Simulation summary

- monoclinic zirconia, defect pair of a vacant O site and a Ga-on-Zr substitution, charge -2, spin 1/2, on the O site with 3 Zr at a mean 2.09 Å, about C1 symmetry, nucleus: Zr with 6 O at 2.11 to 2.26 Å, with the most spin: r²SCAN on HSE06 geometries (remark: hardly checked against measurements for such a metal; the orbital term is left out, and may be large; the isotropic part lacks core polarization; in a test radical the isotropic part was over 25% off the all-electron value) anisotropic component (A∥ − A_iso)/2 of the ⁹¹Zr hyperfine tensor 10.4 MHz